asymmetric 43.2° grain boundary (5 -8 4)/(-10 -2 1) (Σ35) in fcc Ir by RPBE (remark: not checked against measurements) -> GB energy 1.9 J m-2
asymmetric 44.4° grain boundary (1 -11 5)/(-1 -1 1) (Σ21) in CsCl-type RuAl by r²SCAN (remark: not checked against measurements) -> GB energy 1.81 J m-2
Σ11 (332)[1-10] symmetric tilt grain boundary in rock-salt TaC by GGA-PBEsol (remark: not checked against measurements; a lower structure may exist) -> GB energy 2.020 J m-2
asymmetric 38.8° grain boundary (-8 -11 10)/(16 -5 -2) (Σ95) in fcc Cu by GGA-PBEsol (remark: not checked against measurements; sensitive to the k-points) -> GB energy 1.1 J m-2
Σ65 (810)[001] symmetric tilt grain boundary in fcc Al by RPBE (remark: the same calculation in r2SCAN missed its lab check) -> GB energy 0.448 J m-2
Σ = 3 [1-10] (110)//(114) asymmetrical tilt boundary in NaCl-type TiN by RPBE (remark: not checked against measurements) -> GB energy 1.545 J m-2
Σ99 (771)[1-10] symmetric tilt grain boundary in diamond-cubic Ge by HSE (remark: not checked against measurements; a lower structure may exist; may depend on the cell's size) -> GB energy 0.428 J m-2
the asymmetric 46.8° grain boundary (1 -12 8)/(14 -3 2) (Σ19) in fcc Rh by r²SCAN (remark: not checked against measurements) -> GB energy 1.38 J m-2
the (312) twin boundary in C11b WSi2 by GGA-PBEsol (remark: not checked against measurements) -> GB energy 2.131 J m-2
Σ3 (111)[1-10] symmetric tilt grain boundary in bcc Fe by r²SCAN (remark: this method missed its lab check; r2SCAN probably overstates its magnetism; a lower structure may exist) -> GB energy 1.385 J m-2, excess volume per unit area 0.30 Å
Σ5 (001) twist grain boundary in bcc Nb by GGA-PBEsol (remark: the same calculation in r2SCAN missed its lab check) -> GB energy 1.389 J m-2
asymmetric 34.3° tilt grain boundary about [110], (-6 6 5)/(1 -1 -3) in bcc Mo by r²SCAN (remark: not checked against measurements) -> GB energy 2.19 J m-2
the Σ11 (113)[1-10] symmetric tilt grain boundary in rock-salt TiC by RPBE (remark: not checked against measurements) -> GB energy 1.155 J m-2
asymmetric 27.8° grain boundary (2 -8 7)/(-10 4 1) (Σ13) in fluorite CoSi2 by r²SCAN (remark: not checked against measurements; a lower structure may exist) -> GB energy 1.4 J m-2
the Σ13 (510)[001] symmetric tilt grain boundary in bcc W by r²SCAN (remark: this method missed its lab check) -> GB energy 2.472 J m-2, excess volume per unit area 0.27 Å
Σ = 3 [1-10] (11-1)//(-1-15) asymmetrical tilt boundary in NaCl-type ZrN by RPBE (remark: not checked against measurements; a lower structure may exist) -> GB energy 1.861 J m-2
Σ27 (115)[1-10] symmetric tilt grain boundary in fluorite NiSi2 by GGA-PBEsol (remark: not checked against measurements) -> GB energy 0.686 J m-2
Σ31 (651)[-111] symmetric tilt grain boundary in bcc Ta by r²SCAN (remark: this method missed its lab check; may depend on the cell's size) -> GB energy 1.077 J m-2, excess volume per unit area 0.08 Å
non-symmetric 59° grain boundary on (-3 1 7)_1/(0 0 -1)_2 in NiSi of the MnP type by RPBE (remark: not checked against measurements; a lower structure may exist) -> GB energy 1.07 J m-2
the Σ43 (335)[1-10] symmetric tilt grain boundary in fcc Ag by r²SCAN (remark: this method missed its lab check; a lower structure may exist; may depend on the cell's size) -> GB energy 0.387 J m-2, excess volume per unit area 0.12 Å
the (032) twin boundary in C54 TiSi2, with a the shortest axis and c the longest by RPBE (remark: not checked against measurements) -> GB energy 1.105 J m-2
the Σ13 (431)[-111] symmetric tilt grain boundary in rock-salt MgO by r²SCAN (remark: not checked against measurements) -> GB energy 2.455 J m-2, excess volume per unit area 0.40 Å
the (30-34)[1-210] symmetric tilt grain boundary in hcp Os by r²SCAN (remark: this method missed its lab check) -> GB energy 2.335 J m-2, excess volume per unit area 0.27 Å
the Σ5 (001) twist grain boundary in C11b MoSi2 by RPBE (remark: not checked against measurements) -> GB energy 2.146 J m-2
asymmetric 61.9° grain boundary (1 -5 5)/(-7 -1 1) (Σ17) in fluorite AuAl2 by RPBE (remark: not checked against measurements) -> GB energy 0.7 J m-2
Σ3 (110)_1/(114)_2 ATGB (rotation axis [1-10]) in diamond-cubic C by HSE (remark: not checked against measurements; may depend on the cell's size) -> GB energy 2.693 J m-2
90° (-7 -4 5)/(1 -2 1) asymmetric grain boundary in θ-CuAl2 by GGA-PBEsol (remark: not checked against measurements) -> GB energy 0.46 J m-2
Σ83 (119)[1-10] symmetric tilt grain boundary in diamond-cubic Si by r²SCAN (remark: not checked against measurements; a lower structure may exist; may depend on the cell's size) -> GB energy 0.605 J m-2, excess volume per unit area 0.17 Å
twin boundary on (31-42) in WC-type MoP by r²SCAN (remark: not checked against measurements) -> GB energy 1.900 J m-2, excess volume per unit area 0.28 Å
(10-12) twin GB in TaN (WC prototype) by r²SCAN (remark: not checked against measurements) -> GB energy 1.331 J m-2, excess volume per unit area 0.49 Å
Σ9 (221)[1-10] symmetric tilt grain boundary in CsCl-type IrAl by RPBE (remark: not checked against measurements) -> GB energy 1.288 J m-2
monoclinic HfO2 with a (021) twin boundary by HSE (remark: not checked against measurements) -> GB energy 1.268 J m-2